According to optB88-vdW on rev-vdW-DF2 geometries, an ordered monolayer of the carboxylic acid C7H5F9O2 (R-COOH → RCOO* + H*, R = 1H,1H,2H,2H-perfluorohexyl, H* on a surface anion) on bare monoclinic HfO2(-111) (2.29 molecules per nm², 1 per cell) (remark: not checked against measurements) has an energy of reaction per attached molecule starting from the unfunctionalised substrate and the gas (negative if downhill) of -3.29 eV. According to r2SCAN+rVV10 on rev-vdW-DF2 geometries, an ordered monolayer of the thiol C6HF5S (R-SH → RS* + ½ H2, R = pentafluorophenyl) on bare (111)-oriented nickel surface (3.21 molecules per square nanometre, with 2 in the computational cell) (remark: not checked against measurements) has an energy of reaction per attached molecule starting from the unfunctionalised substrate and the gas (negative if downhill) of -2.24 eV and a work function of the bare surface of 5.01 eV. At the optB88-vdW on rev-vdW-DF2 geometries level, an ordered monolayer of the carboxylic acid C19H38O2 (R-COOH → RCOO* + ½ H2, R = octadecyl) on pristine ZrN(100) (3.82 molecules per square nanometre, with 2 in the computational cell) (remark: not checked against measurements) shows an energy of reaction per attached molecule starting from the unfunctionalised substrate and the gas (negative if downhill) of -5.19 eV. According to r2SCAN+rVV10 on rev-vdW-DF2 geometries, an ordered monolayer of the amine C10H6F17N (R-NH2 → RNH2*, R = 1H,1H,2H,2H-perfluorodecyl) on bare (111)-oriented aluminum surface (2.42 molecules per square nanometre, with 1 in the computational cell) (remark: not checked against measurements; a thicker slab binds a little more weakly) has an energy of reaction per attached molecule starting from the unfunctionalised substrate and the gas (negative if downhill) of -1.62 eV. At the r2SCAN+rVV10 on rev-vdW-DF2 geometries level, an ordered monolayer of the phosphonic acid C6H7O3P (R-PO(OH)2 → RPO3H* + ½ H2, R = phenyl) on pristine NiAl(110) (4.33 molecules per square nanometre, with 2 in the computational cell) (remark: not checked against measurements) shows an energy of reaction per attached molecule starting from the unfunctionalised substrate and the gas (negative if downhill) of -2.63 eV and a work function of the bare surface of 4.86 eV. According to r2SCAN+rVV10 on rev-vdW-DF2 geometries, an ordered monolayer of the thiol C6HF5S (R-SH → RS* + ½ H2, R = pentafluorophenyl) on bare TiN(100) (2.8 molecules per nm², 1 per cell) (remark: not checked against measurements) has an energy of reaction per attached molecule starting from the unfunctionalised substrate and the gas (negative if downhill) of -1.99 eV and a work function of the bare surface of 2.80 eV. According to BEEF-vdW on rev-vdW-DF2 geometries, an ordered monolayer of the phosphonic acid C6H7O3P (R-PO(OH)2 → RPO3H* + ½ H2, R = phenyl) on bare (110)-oriented copper surface (3.72 molecules per square nanometre, with 1 in the computational cell) (remark: not checked against measurements; a thicker slab binds a little more weakly) has an energy of reaction per attached molecule starting from the unfunctionalised substrate and the gas (negative if downhill) of -1.73 eV. At the rev-vdW-DF2 level, an ordered monolayer of the phosphonic acid C4H11O3P (R-PO(OH)2 → RPO3H* + H*, R = butyl, H* on a surface anion) on clean β-Ga2O3(010) (1.46 molecules per square nanometre, with 1 in the computational cell) (remark: not checked against measurements; the uncoated surface has a lower, rebuilt form; protons moved, so the layer isn't quite the equation's product) shows an energy of reaction per attached molecule starting from the unfunctionalised substrate and the gas (negative if downhill) of -4.51 eV and a reaction energy per unit area relative to the uncoated surface and gas-phase molecules (negative = favorable) of -6.6 eV/nm². At the BEEF-vdW on rev-vdW-DF2 geometries level, an ordered monolayer of the phosphonic acid C12H27O3P (R-PO(OH)2 → RPO3H* + ½ H2, R = dodecyl) on bare (0001)-oriented cobalt surface (4.76 molecules per square nanometre, with 1 in the computational cell) (remark: not checked against measurements) shows an energy of reaction per attached molecule starting from the unfunctionalised substrate and the gas (negative if downhill) of -2.06 eV. At the optB88-vdW on rev-vdW-DF2 geometries level, an ordered monolayer of the alcohol C8H18O (R-OH → RO* + H*, R = octyl, H* on a surface anion) on unpassivated (10-10) face of wurtzite ZnO (2.98 molecules per square nanometre, with 1 in the computational cell) (remark: not checked against measurements) shows an energy of reaction per attached molecule starting from the unfunctionalised substrate and the gas (negative if downhill) of -2.28 eV. According to rev-vdW-DF2, an ordered monolayer of the phosphonic acid C11H25O3P (R-PO(OH)2 → RPO3H* + H*, R = undecyl, H* on a surface anion) on pristine AlN(10-10) (2.59 molecules per square nanometre, with 2 in the computational cell) (remark: not checked against measurements; protons moved, so the layer isn't quite the equation's product) has an energy of reaction per attached molecule starting from the unfunctionalised substrate and the gas (negative if downhill) of -7.11 eV and a reaction energy per unit area relative to the uncoated surface and gas-phase molecules (negative = favorable) of -18.4 eV/nm². According to rev-vdW-DF2, an ordered monolayer of the phosphonic acid C8H19O3P (R-PO(OH)2 → RPO3H* + ½ H2, R = octyl) on bare (111)-oriented rhodium surface (3.22 molecules per square nanometre, with 1 in the computational cell) (remark: not checked against measurements) has an energy of reaction per attached molecule starting from the unfunctionalised substrate and the gas (negative if downhill) of -2.06 eV, a reaction energy per unit area relative to the uncoated surface and gas-phase molecules (negative = favorable) of -6.6 eV/nm² and a work function of the bare surface of 5.46 eV. According to rev-vdW-DF2, an ordered monolayer of the alkyne C20H38 (Ge-H* + R-C≡CH → Ge-CH=CHR*, R = octadecyl) on H-passivated Ge(111) surface with one H per top-layer Ge (3.61 molecules per square nanometre, with 1 in the computational cell) (remark: not checked against measurements) has an energy of reaction per attached molecule starting from the unfunctionalised substrate and the gas (negative if downhill) of -3.40 eV and a reaction energy per unit area relative to the uncoated surface and gas-phase molecules (negative = favorable) of -12.3 eV/nm². According to rev-vdW-DF2, an ordered monolayer of the amine C4H11N (R-NH2 → RNH2*, R = butyl) on pristine MgO(100) (3.25 molecules per square nanometre, with 2 in the computational cell) (remark: not checked against measurements) has an energy of reaction per attached molecule starting from the unfunctionalised substrate and the gas (negative if downhill) of -0.92 eV and a reaction energy per unit area relative to the uncoated surface and gas-phase molecules (negative = favorable) of -3.0 eV/nm². At the optB88-vdW on rev-vdW-DF2 geometries level, an ordered monolayer of the thiol C11H25NS (R-SH → RS* + ½ H2, R = 11-aminoundecyl) on bare Ta(110) (3.72 molecules per nm², 2 per cell) (remark: not checked against measurements) shows an energy of reaction per attached molecule starting from the unfunctionalised substrate and the gas (negative if downhill) of -4.04 eV. According to BEEF-vdW on rev-vdW-DF2 geometries, an ordered monolayer of the sulfonic acid C10H5F17O3S (R-SO3H → RSO3* + H*, R = 1H,1H,2H,2H-perfluorodecyl, H* on a surface anion) on pristine GaN(10-10) (2.43 molecules per square nanometre, with 2 in the computational cell) (remark: not checked against measurements) has an energy of reaction per attached molecule starting from the unfunctionalised substrate and the gas (negative if downhill) of -4.26 eV.